Calculated properties

Ti2W2Si3Ge (No. 6) was studied in HISS, where its computed band gap equals 0.00 eV.
Within hybrid DFT (HSE06), LuKO2 (No. 194) is found to have a computed band gap of 5.44 eV.
Within hybrid DFT (HSE06), PbHgSTe (Pmm2) is found to have a volume per atom of 35.6 Å³/atom.
Cs2GeCl5Br (No. 107) (+1.6% uniaxial strain parallel to [110]) was studied in HISS, where its volume per atom equals 32.2 Å³/atom.
Within DFT-LDA, GaZr6Si (No. 200) is found to have a ΔEf of -0.39 eV/atom.
AuPdBa2P2 (No. 187) (external pressure of 6 GPa) was studied in hybrid DFT (HSE06) (remark: doubtful: the average over energy may be far from the value at the Fermi level itself, and can even change the other way), where its average DOS within approximately ±0.2 eV of the Fermi level equals 0.165 states/eV per atom.
AgAl3 (P2/c) was studied in DFT (r2SCAN), where its bulk resistivity at room temperature equals 6.6 uOhm cm.
Pt3RhHf2 (No. 99) was studied in MACE-MPA-0 (machine-learned potential), where its ΔEf equals -0.93 eV/atom.
Ag3Au5 (Amm2) was studied in DFT (r2SCAN), where its volume per atom equals 17.5 Å³/atom.
Within DFT (r2SCAN), MoB3 (No. 166) is found to have a crystallographic density Dx of 5.814 g/cc, a mean distance to the closest neighbouring atom of 1.872 Å, a lattice constant a of 5.208 Å, a c-axis lattice parameter of 9.365 Å and a mean distance d_avg of the 12 nearest atoms from the Mo site of 2.336 Å.
rhombohedral FeF3 was studied in hybrid DFT (HSE06) (remark: not the ground state), where its ΔEf equals -2.66 eV/atom. In experiments on FeF3 (R-3c), the formation enthalpy is -1042 kJ/mol (298 K).
Within DFT (PBEsol), In2AgNaS4 (No. 82) is found to have a lowest optical-branch frequency at the BZ center (negative for an imaginary mode) of 45.49 cm⁻¹.